Q: What does ωB97X-D3(BJ) give for gaseous YCl2(OSiMe3)⁻ (doublet, anion of: dichloro(trimethylsiloxo)yttrium)?
A: The Y–Cl interatomic distance (central atom to ligand) is 2.522 Å, the yttrium–oxygen distance is 2.056 Å, the Cl–Y–Cl valence angle is 113 °, the Cl-Y-O bond angle (min.) is 107 ° and the widest angle at yttrium between Y–Cl and Y–O bonds is 109 °.